Relaxed structures from a DFT study of Ta on Ga's site in GaP (F-43m)

They can include metastable forms and reference structures, such as a clean host or a free molecule. Learned potentials proposed many of the starting structures, and made any amorphous part.

A periodic cell (Ga107P108Ta, charge -1, net moment 1 μB), relaxed in HSE06:
216
Lattice="0 0 16.3558 0 16.3559 0 -16.3559 0 0" pbc="T T T"
Ga -10.913 0 0
Ga -5.442 0 0
Ta -0.014 0.013 -0.001
Ga -13.62 2.733 -0.001
Ga -8.178 2.725 0
Ga -2.739 2.74 0.003
Ga 0 5.443 0.001
Ga -10.9 5.456 0.001
Ga -5.458 5.459 0
Ga -13.631 8.178 -0.001
Ga -8.179 8.18 0.001
Ga -2.725 8.178 0
Ga -10.902 10.902 -0.002
Ga -5.455 10.9 0.001
Ga 0 10.912 0
Ga -13.625 13.624 -0.001
Ga -8.178 13.631 -0.001
Ga -2.732 13.619 -0.001
P -14.963 1.385 1.379
P -9.543 1.362 1.363
P -4.084 1.359 1.368
P -12.259 4.099 1.363
P -6.814 4.088 1.364
P -1.358 4.085 1.369
P -14.994 6.814 1.363
P -9.538 6.818 1.364
P -4.088 6.814 1.364
P -12.267 9.541 1.364
P -6.818 9.538 1.364
P -1.362 9.543 1.363
P -14.996 12.269 1.367
P -9.541 12.268 1.363
P -4.098 12.259 1.363
P -12.269 14.995 1.366
P -6.813 14.994 1.362
P -1.385 14.963 1.38
Ga -13.619 0.017 2.742
Ga -8.178 0.001 2.726
Ga -16.333 2.732 2.744
Ga -10.906 2.726 2.728
Ga -5.446 2.719 2.723
Ga -2.719 5.447 2.724
Ga -13.631 5.452 2.729
Ga -8.177 5.451 2.725
Ga -10.905 8.179 2.725
Ga -5.451 8.177 2.725
Ga 0 8.178 2.726
Ga -13.636 10.908 2.723
Ga -8.179 10.905 2.725
Ga -2.726 10.905 2.728
Ga -10.908 13.636 2.723
Ga -5.45 13.631 2.728
Ga -0.019 13.617 2.743
Ga -2.73 16.336 2.744
P -12.252 1.367 4.111
P -6.815 1.364 4.091
P -1.365 1.366 4.093
P -14.991 4.107 4.111
P -9.541 4.09 4.089
P -4.088 4.088 4.088
P -12.266 6.816 4.089
P -6.815 6.815 4.089
P -1.364 6.816 4.091
P -14.993 9.54 4.091
P -9.541 9.542 4.088
P -4.091 9.54 4.089
P -12.268 12.268 4.088
P -6.816 12.266 4.089
P -1.368 12.25 4.112
P -14.993 14.992 4.091
P -9.54 14.993 4.09
P -4.105 14.992 4.11
Ga -0.001 0.001 5.449
Ga -2.722 2.723 5.448
Ga -5.45 5.45 5.449
Ga -10.906 10.906 5.449
Ga -13.635 13.634 5.449
Ga -10.895 0.001 5.462
Ga -5.46 -0.001 5.461
Ga -13.628 2.73 5.458
Ga -8.178 2.726 5.451
Ga -10.904 5.452 5.451
Ga 0.001 5.461 5.462
Ga -13.63 8.178 5.451
Ga -8.178 8.178 5.451
Ga -2.726 8.178 5.451
Ga -5.452 10.904 5.451
Ga -0.001 10.894 5.463
Ga -8.178 13.63 5.451
Ga -2.73 13.628 5.458
P -14.993 1.363 6.816
P -9.535 1.365 6.82
P -4.091 1.365 6.816
P -12.263 4.093 6.819
P -6.815 4.09 6.814
P -1.365 4.091 6.816
P -14.991 6.82 6.82
P -9.54 6.816 6.815
P -4.091 6.815 6.814
P -12.265 9.54 6.813
P -6.815 9.54 6.815
P -1.365 9.534 6.821
P -14.992 12.265 6.816
P -9.54 12.266 6.813
P -4.093 12.264 6.819
P -12.265 14.992 6.816
P -6.82 14.991 6.82
P -1.363 14.993 6.816
Ga -13.629 0 8.178
Ga -8.178 -0.002 8.178
Ga -2.727 0 8.178
Ga -10.902 2.726 8.179
Ga -5.453 2.726 8.177
Ga 0 2.727 8.178
Ga -13.629 5.453 8.18
Ga -8.178 5.452 8.178
Ga -2.726 5.453 8.177
Ga -16.354 8.177 8.178
Ga -10.904 8.178 8.178
Ga -5.452 8.178 8.178
Ga -13.629 10.902 8.176
Ga -8.178 10.904 8.178
Ga -2.726 10.902 8.179
Ga -10.902 13.629 8.176
Ga -5.453 13.629 8.18
Ga 0 13.629 8.178
P -12.264 1.365 9.539
P -6.821 1.366 9.536
P -1.362 1.363 9.54
P -14.991 4.091 9.54
P -9.54 4.091 9.542
P -4.092 4.092 9.537
P -12.265 6.816 9.542
P -6.815 6.815 9.541
P -1.366 6.821 9.535
P -14.991 9.535 9.535
P -9.54 9.54 9.541
P -4.091 9.54 9.542
P -12.263 12.263 9.536
P -6.816 12.266 9.542
P -1.365 12.264 9.539
P -14.992 14.992 9.539
P -9.535 14.991 9.535
P -4.09 14.991 9.54
Ga -5.461 0.001 10.894
Ga 0.001 -0.001 10.908
Ga -13.633 2.721 10.907
Ga -8.178 2.726 10.905
Ga -2.728 2.728 10.899
Ga -10.906 5.45 10.907
Ga -5.452 5.452 10.905
Ga -0.001 5.462 10.893
Ga -13.629 8.178 10.904
Ga -8.178 8.178 10.905
Ga -2.726 8.178 10.905
Ga -16.354 10.895 10.893
Ga -10.904 10.904 10.904
Ga -5.45 10.906 10.907
Ga -13.626 13.626 10.896
Ga -8.178 13.63 10.905
Ga -2.721 13.633 10.907
Ga -10.896 16.354 10.894
P -4.105 1.365 12.246
P -1.366 4.106 12.246
P -14.99 12.251 12.243
P -12.252 14.99 12.244
P -14.989 1.362 12.263
P -9.541 1.363 12.265
P -12.268 4.088 12.268
P -6.816 4.09 12.267
P -14.992 6.816 12.265
P -9.541 6.815 12.267
P -4.09 6.816 12.267
P -12.266 9.54 12.266
P -6.815 9.541 12.267
P -1.363 9.541 12.265
P -9.541 12.266 12.267
P -4.088 12.268 12.267
P -6.816 14.993 12.265
P -1.361 14.988 12.264
Ga -8.178 0 13.63
Ga -2.735 0.011 13.608
Ga -10.909 2.719 13.633
Ga -5.451 2.725 13.629
Ga -0.013 2.736 13.609
Ga -13.635 5.448 13.633
Ga -8.179 5.451 13.631
Ga -2.725 5.451 13.629
Ga -10.905 8.178 13.63
Ga -5.451 8.179 13.631
Ga 0 8.178 13.63
Ga -13.631 10.906 13.626
Ga -8.178 10.905 13.63
Ga -2.719 10.909 13.633
Ga -16.33 13.621 13.619
Ga -10.907 13.631 13.627
Ga -5.447 13.635 13.633
Ga -13.622 16.332 13.618
P -12.27 1.359 14.989
P -6.813 1.362 14.994
P -1.402 1.401 14.964
P -14.995 4.087 14.989
P -9.542 4.088 14.992
P -4.101 4.101 14.993
P -12.267 6.815 14.992
P -6.819 6.819 14.992
P -1.362 6.814 14.994
P -14.994 9.543 14.992
P -9.54 9.54 14.992
P -4.088 9.542 14.991
P -12.261 12.261 14.992
P -6.815 12.267 14.992
P -1.359 12.269 14.988
P -14.976 14.977 14.985
P -9.543 14.994 14.993
P -4.085 14.995 14.989
